| Compound | Space group | Functional | Remark | Result | measured |
|---|---|---|---|---|---|
| CaSe(100) (Fm-3m) with a C(0001) (P63/mmc) overlayer, coincidence cell 2 | - | r²SCAN+rVV10 | - | shortest distance across 3.41 Å; interface dipole -0.207 eV | - |
| SrO2(001) (I4/mmm) with an Au(111) (Fm-3m) overlayer | - | r²SCAN+rVV10 | - | shortest distance across 2.86 Å; interface dipole 0.932 eV | - |
| GaPO4(10-12) (P3121) covered by Au(111) (Fm-3m), coincidence cell 2 | - | r²SCAN+rVV10 with HSE06 band edges | this method failed a lab check: a barrier's change between two metals on one substrate | electron barrier 2.25 eV; hole barrier 4.47 eV | - |
| Fddd TiSi2(010) on P-3m1 La2O2Se(0001), fit 3 | - | r²SCAN+rVV10 | - | shortest distance across 1.79 Å; interface dipole 1.84 eV | - |
| TaON(11-1) (P21/c) with an AgI(100) (F-43m) overlayer | - | r²SCAN+rVV10 | - | work of separation 0.393 J/m²; shortest distance across 2.31 Å; interface dipole 0.555 eV | - |
| Sr2NI(0001) (R-3m)/Ge(100) (Fd-3m) heterojunction | - | r²SCAN+rVV10 with HSE06 band edges | - | valence offset (film less substrate) -1.71 eV; conduction offset (film less substrate) 0.423 eV | - |
| Pn-3m Cu2O(110) on R-3m CuGaO2(01-12) | - | r²SCAN+rVV10 with HSE06 band edges | - | valence offset (film less substrate) 0.602 eV; conduction offset (film less substrate) 0.113 eV | - |
| TiMo5 | C2/m | r2SCAN | - | volume 15.6 Å³ per atom | - |
| GaSb/InAs on InAs0.8125P0.1875(110) | - | HSE06 with spin–orbit coupling | - | electron barrier from the first layer into the second -0.976 eV; hole barrier from the first layer into the second 0.639 eV; calculated first layer's gap 0.662 eV; calculated second layer's gap 0.324 eV | the interface of GaSb with InAs: conduction band offset = 0.92 eV (in size), valence band offset = 0.51 eV (GaSb's edge is the higher, (001) face) |
| Ba3P2O8(0001) (R-3m) with a RbF(100) (Fm-3m) overlayer | - | r²SCAN+rVV10 | - | work of separation 0.500 J/m²; shortest distance across 2.62 Å; interface dipole -0.0519 eV | - |
| Al(111) (Fm-3m) with a CoSn(20-21) (P6/mmm) overlayer | - | r²SCAN+rVV10 | - | work of separation 2.42 J/m²; shortest distance across 2.34 Å; contact potential 0.602 eV | - |
| Ni3S2(01-12) (R32) with a Ta(110) (Im-3m) overlayer | - | r²SCAN+rVV10 | - | work of separation 3.83 J/m²; shortest distance across 2.45 Å; contact potential -0.0966 eV | - |
| Pm-3m TbZn(110) on R-3 Pd20Te7(11-20) | - | r²SCAN+rVV10 | - | work of separation 3.16 J/m²; shortest distance across 2.44 Å; contact potential -1.14 eV | - |
| Pnma IrGe(011) on Pm-3m HoHg(100), fit 2 | - | r²SCAN+rVV10 | - | work of separation 3.92 J/m²; shortest distance across 2.74 Å; contact potential 1.41 eV | - |
| In2Se3-tet on PtTeSe | - | HSE06 with r²SCAN's spin-orbit shift | - | calculated lower sheet's gap 1.13 eV; calculated upper sheet's gap 1.50 eV | - |
| Si2N2O(100) (Cmc21)/InGaO3(0001) (P63/mmc) heterojunction | - | r²SCAN+rVV10 with HSE06 band edges | - | valence offset (film less substrate) 1.42 eV; conduction offset (film less substrate) 4.77 eV | - |
| GaSb(110) (F-43m) with a Zn2SnO4(010) (Imma) [spinel (110)] overlayer | - | r²SCAN+rVV10 | - | work of separation 1.56 J/m²; shortest distance across 1.86 Å; interface dipole -0.399 eV | - |
| ThCl4(001) (I41/amd) with a TiN(100) (Fm-3m) overlayer | - | r²SCAN+rVV10 | - | shortest distance across 2.35 Å; interface dipole -1.08 eV | - |
| P4/mbm Ta3B2(100) on Fm-3m Cu(110), fit 2 | - | r²SCAN+rVV10 | - | work of separation 4.53 J/m²; shortest distance across 2.06 Å; contact potential -0.945 eV | - |
| W(100) (Im-3m) with an YSi2(001) (I41/amd) overlayer | - | r²SCAN+rVV10 | - | work of separation 4.74 J/m²; shortest distance across 2.46 Å; contact potential 0.0669 eV | - |
| R-3m RbDyO2(10-14) on I-42d CuInSe2(101) | - | r²SCAN+rVV10 | - | work of separation 0.534 J/m²; shortest distance across 1.80 Å; interface dipole -1.88 eV | - |
| TbPO4(110) (I41/amd) covered by TaNi3(100) (Pmmn) | - | r²SCAN+rVV10 with HSE06 band edges | this method failed a lab check: a barrier's change between two metals on one substrate; 4f levels left out | electron barrier 3.19 eV; hole barrier 4.72 eV | - |
| ZrSe2(0001) (P-3m1) with a TaO2(100) (P42/mnm) overlayer | - | r²SCAN+rVV10 | this method failed a lab check: work of separation | work of separation 0.272 J/m² | - |
| BaS(100) (Fm-3m) with a Ru(0001) (P63/mmc) overlayer | - | r²SCAN+rVV10 | this method failed a lab check: work of separation | work of separation 1.17 J/m² | - |